First-principles data

1. a-InGaZnO4 cooled at a rate of 3 × 10¹² K/s, In atom (bonded to 6 O; 3.28 Å from the defect) at an O vacancy (charge 0; the missing O was bonded to 3 In and 1 Zn; nearest metals Zn at 1.7 Å, In at 1.8 Å, In at 2.6 Å, In at 3.1 Å and In at 3.3 Å): HSE06 on r²SCAN geometries (remark: such values missed their lab check, which had only other elements; a learned potential made the glass) ¹¹⁵In quadrupolar coupling constant C_Q -201 MHz